crystal  symmetry  theory  result
alpha-Hg₂Te₂O₇  -  r2SCAN + spin-orbit coupling  valence-band spin-splitting energy 0.00 meV; spin-splitting parameter α of the valence band 0.00 eV Å; spin splitting ΔCB 0.00 meV; spin-splitting parameter α of the conduction band 0.00 eV Å
KBeSbSe₃  P2₁/m  r2SCAN + spin-orbit coupling  valence-band spin-splitting energy 0.00 meV; spin-splitting parameter α of the valence band 0.00 eV Å; spin splitting ΔCB 0.00 meV; spin-splitting parameter α of the conduction band 0.00 eV Å
C₁₆H₁₃NO₄  P1̄  r2SCAN + spin-orbit coupling  valence-band spin-splitting energy 0.00 meV; spin-splitting parameter α of the valence band 0.00 eV Å; spin splitting ΔCB 0.00 meV; spin-splitting parameter α of the conduction band 0.00 eV Å
Li₂BaS₂  I4/mmm  r2SCAN + spin-orbit coupling  valence-band spin-splitting energy 0.00 meV; spin-splitting parameter α of the valence band 0.00 eV Å; spin splitting ΔCB 0.00 meV; spin-splitting parameter α of the conduction band 0.00 eV Å
C₈H₁₀BLiO₁₀  P1̄  r2SCAN + spin-orbit coupling  valence-band spin-splitting energy 0.00 meV; spin-splitting parameter α of the valence band 0.00 eV Å; spin splitting ΔCB 0.00 meV; spin-splitting parameter α of the conduction band 0.00 eV Å
Ba2Ga3Te6O16F5  P4/mbm  r2SCAN + spin-orbit coupling  valence-band spin-splitting energy 0.00 meV; spin-splitting parameter α of the valence band 0.00 eV Å; spin splitting ΔCB 0.00 meV; spin-splitting parameter α of the conduction band 0.00 eV Å
Mg₂HF₃  Amm2  r2SCAN + spin-orbit coupling  valence-band spin-splitting energy 0.00 meV; spin splitting ΔCB 0.00 meV
Y₃InO₆  R3̄  r2SCAN + spin-orbit coupling  valence-band spin-splitting energy 0.00 meV; spin-splitting parameter α of the valence band 0.00 eV Å; spin splitting ΔCB 0.00 meV; spin-splitting parameter α of the conduction band 0.00 eV Å
C15H13KN2OS2  P-1  r2SCAN + spin-orbit coupling  valence-band spin-splitting energy 0.00 meV; spin-splitting parameter α of the valence band 0.00 eV Å; spin splitting ΔCB 0.00 meV; spin-splitting parameter α of the conduction band 0.00 eV Å
orthorhombic perovskite lanthanum titanium oxynitride  Imma  r2SCAN + spin-orbit coupling  valence-band spin-splitting energy 0.00 meV; spin-splitting parameter α of the valence band 0.00 eV Å; spin splitting ΔCB 0.00 meV; spin-splitting parameter α of the conduction band 0.00 eV Å
phosphorus trioxide (P₄O₆)  P2₁/m  r2SCAN + spin-orbit coupling  valence-band spin-splitting energy 0.00 meV; spin-splitting parameter α of the valence band 0.00 eV Å; spin splitting ΔCB 0.00 meV; spin-splitting parameter α of the conduction band 0.00 eV Å
Ba₂UO₅  C2/c  r2SCAN + spin-orbit coupling  valence-band spin-splitting energy 0.00 meV; spin-splitting parameter α of the valence band 0.00 eV Å; spin splitting ΔCB 0.00 meV; spin-splitting parameter α of the conduction band 0.00 eV Å
Sr₅Ti₂N₆  C2/c  r2SCAN + spin-orbit coupling  valence-band spin-splitting energy 0.00 meV; spin-splitting parameter α of the valence band 0.00 eV Å; spin splitting ΔCB 0.00 meV; spin-splitting parameter α of the conduction band 0.00 eV Å
C₁₃H₈AuN₃S₂  C2  r2SCAN + spin-orbit coupling  valence-band spin-splitting energy 8 meV; spin splitting ΔCB 1 meV
MgBe2TeO6  C2/c  r2SCAN + spin-orbit coupling  valence-band spin-splitting energy 0.00 meV; spin-splitting parameter α of the valence band 0.00 eV Å; spin splitting ΔCB 0.00 meV; spin-splitting parameter α of the conduction band 0.00 eV Å
barium titanate (BaTiO₃)  C222₁  r2SCAN + spin-orbit coupling  valence-band spin-splitting energy 0.00 meV; spin splitting ΔCB 0.00 meV
Y₃O₃S  R3̄  r2SCAN + spin-orbit coupling  valence-band spin-splitting energy 0.00 meV; spin-splitting parameter α of the valence band 0.00 eV Å; spin splitting ΔCB 0.00 meV; spin-splitting parameter α of the conduction band 0.00 eV Å
RaSeS₂  P4̄2₁m  r2SCAN + spin-orbit coupling  valence-band spin-splitting energy 0.00 meV; spin splitting ΔCB 1 meV; spin-splitting parameter α of the conduction band 0.09 eV Å
sinnerite (Cu₆As₄S₉)  -  r2SCAN + spin-orbit coupling  valence-band spin-splitting energy 0.00 meV; spin-splitting parameter α of the valence band 0.06 eV Å; spin splitting ΔCB 14 meV
SrY2F8  C2/m  r2SCAN + spin-orbit coupling  valence-band spin-splitting energy 0.00 meV; spin-splitting parameter α of the valence band 0.00 eV Å; spin splitting ΔCB 0.00 meV; spin-splitting parameter α of the conduction band 0.00 eV Å
RbLiV2O6  C2/c  r2SCAN + spin-orbit coupling  valence-band spin-splitting energy 0.00 meV; spin-splitting parameter α of the valence band 0.00 eV Å; spin splitting ΔCB 0.00 meV; spin-splitting parameter α of the conduction band 0.00 eV Å
LaSe₂F  Cm  r2SCAN + spin-orbit coupling  valence-band spin-splitting energy 0.00 meV; spin-splitting parameter α of the valence band 0.08 eV Å; spin splitting ΔCB 5 meV; spin-splitting parameter α of the conduction band 0.17 eV Å
Ag2TeSe2S  Cmc21  r2SCAN + spin-orbit coupling  valence-band spin-splitting energy 39 meV; spin splitting ΔCB 55 meV
RbLuBeSe3  Cmcm  r2SCAN + spin-orbit coupling  valence-band spin-splitting energy 0.00 meV; spin-splitting parameter α of the valence band 0.00 eV Å; spin splitting ΔCB 0.00 meV; spin-splitting parameter α of the conduction band 0.00 eV Å
CaSnCl₄  C2/m  r2SCAN + spin-orbit coupling  valence-band spin-splitting energy 0.00 meV; spin-splitting parameter α of the valence band 0.00 eV Å; spin splitting ΔCB 0.00 meV; spin-splitting parameter α of the conduction band 0.00 eV Å
K₂SrPa₂O₇  I4/mmm  r2SCAN + spin-orbit coupling  valence-band spin-splitting energy 0.00 meV; spin-splitting parameter α of the valence band 0.00 eV Å; spin splitting ΔCB 0.00 meV; spin-splitting parameter α of the conduction band 0.00 eV Å
CaBi(BF₄)F₆  P2₁/c  r2SCAN + spin-orbit coupling  valence-band spin-splitting energy 0.00 meV; spin-splitting parameter α of the valence band 0.00 eV Å; spin splitting ΔCB 0.00 meV; spin-splitting parameter α of the conduction band 0.00 eV Å
Li2CaTa2O7  Pnma  r2SCAN + spin-orbit coupling  valence-band spin-splitting energy 0.00 meV; spin-splitting parameter α of the valence band 0.00 eV Å; spin splitting ΔCB 0.00 meV; spin-splitting parameter α of the conduction band 0.00 eV Å
Na₄ScIn₃S₈  R3̄m  r2SCAN + spin-orbit coupling  valence-band spin-splitting energy 0.00 meV; spin-splitting parameter α of the valence band 0.00 eV Å; spin splitting ΔCB 0.00 meV; spin-splitting parameter α of the conduction band 0.00 eV Å
NaVOF4  P21/c  r2SCAN + spin-orbit coupling  valence-band spin-splitting energy 0.00 meV; spin-splitting parameter α of the valence band 0.00 eV Å; spin splitting ΔCB 0.00 meV; spin-splitting parameter α of the conduction band 0.00 eV Å
SrCeS₃  Pnma  r2SCAN + spin-orbit coupling  valence-band spin-splitting energy 0.00 meV; spin-splitting parameter α of the valence band 0.00 eV Å; spin splitting ΔCB 0.00 meV; spin-splitting parameter α of the conduction band 0.00 eV Å
Tl₂Ti₂O₅  C2/m  r2SCAN + spin-orbit coupling  valence-band spin-splitting energy 0.00 meV; spin-splitting parameter α of the valence band 0.00 eV Å; spin splitting ΔCB 0.00 meV; spin-splitting parameter α of the conduction band 0.00 eV Å